First-principles data

[r2SCAN+rVV10] clean Ag(111) surface after uptake of 1.2 S atoms/nm², A = 0.86 nm² per surface cell (remark: from a provisional projection): average ICOHP between an added S atom in an fcc hollow and its 3 bonded Ag neighbors = -1.93 eV, mean ICOBI bond order of the S–Ag bonds of an fcc-site S adatom bonded to 3 Ag = 0.34